When Hf3Si2 (P4/mbm) is measured, the density is 10.92 g/cm³ (U3Si2 type). r2SCAN+rVV10 predicts that Hf₃Si₂ (space group P4/mbm) has a density of 11.04 g/cm³, an energy above competing phases of -22 meV/atom, a cohesive energy of 6.80 eV/atom and a states at Fermi level of 0.64 per eV per atom.
G₀W₀@PBEsol predicts that half-Heusler MnCoSb (space group F-43m) has a lifetime of electrons at 2 eV by G0W0 from PBEsol of 4.2 fs, an inelastic mean free path of electrons at 2 eV by G0W0 from PBEsol of 1.6 nm, an inelastic mean free path of electrons at 5 eV by G0W0 from PBEsol of 1.2 nm, a lifetime of holes at 2 eV by G0W0 from PBEsol of 2.5 fs, an inelastic mean free path of holes at 2 eV by G0W0 from PBEsol of 0.3 nm and a ratio of majority to minority electrons' paths at 2 eV by G0W0 from PBEsol of 2.9.
r2SCAN predicts that ZnRuO₄ (space group P2/c) (remark: without scattering by spins) has a lattice thermal conductivity along a at 300 K by the Boltzmann equation in r2SCAN of 4.30 W/(m K), a lattice thermal conductivity along b at 300 K by the Boltzmann equation in r2SCAN of 3.52 W/(m K), a lattice thermal conductivity along c at 300 K by the Boltzmann equation in r2SCAN of 7.51 W/(m K), a mean lattice thermal conductivity with one isotope of each element at 300 K by the Boltzmann equation in r2SCAN of 5.17 W/(m K) and a lattice thermal conductivity in its best direction at 300 K by the Boltzmann equation in r2SCAN of 7.53 W/(m K).
r2SCAN predicts that Bi₆CoO₁₂ (space group P1̄) has a free path beyond which half of the heat is carried at 300 K by the Boltzmann equation in r2SCAN of 9.3 nm and a share of the heat-carrying phonons' scattering that is by four-phonon collisions at 300 K by the Boltzmann equation in r2SCAN of 19.0 %.
AMSET without the carriers' screening of phonons (r2SCAN's bands fitted to HSE06's, with spin-orbit coupling) predicts that Ag2InGaS4 (space group I-4) has a mobility of electrons at 900 K by AMSET of 60 cm²/(V s), a peak power factor with electrons at 900 K by AMSET of 5.0 μW/(cm K²), a Seebeck coefficient with 10¹⁹ electrons per cm³ at 900 K by AMSET of -230 μV/K, a peak figure of merit with electrons at 900 K for an assumed lattice of 0.35, a mobility of electrons at 900 K by AMSET along the second-best axis of 58 cm²/(V s) and a rate at which polar phonons scatter electrons in the pure crystal at 900 K of 122.6 per ps.
r2SCAN predicts that the (101̄) surface plane of Mn₃Al₂B₂ (space group P2/m) has a work function of 4.19 eV.
r2SCAN predicts that NaPdF₃ (space group P1̄) (remark: without scattering by spins) has a lattice thermal conductivity along a at 300 K by the Boltzmann equation in r2SCAN of 1.65 W/(m K), a lattice thermal conductivity along b at 300 K by the Boltzmann equation in r2SCAN of 1.50 W/(m K), a lattice thermal conductivity along c at 300 K by the Boltzmann equation in r2SCAN of 2.03 W/(m K), a mean lattice thermal conductivity with one isotope of each element at 300 K by the Boltzmann equation in r2SCAN of 1.64 W/(m K) and a lattice thermal conductivity in its best direction at 300 K by the Boltzmann equation in r2SCAN of 2.16 W/(m K).
r2SCAN+rVV10 gives Cs2Mg2Te3 (space group C2/m) a density of 4.14 g/cm³, an energy above competing phases of 37 meV/atom and a cohesive energy of 3.03 eV/atom.
r2SCAN with independent particles and HSE06's gap, at long wavelengths gives Bi₃AsSe₃ (space group P2₁/m) a long-wave birefringence by independent particles of 1.282 and a long-wave refractive index by independent particles of 4.37.
full matrix elements in PBEsol, on HSE06's bands gives Ag₂S₃ (space group Fdd2) an electron mobility from full matrix elements of 24 cm²/(V s).
r2SCAN+rVV10 gives In2Ga3As3S3 (space group Pmm2) a bulk modulus of 46 GPa.
r2SCAN+U gives YCr(BO₃)₂ (space group R3̄) a volume of 10.2 Å³ per atom.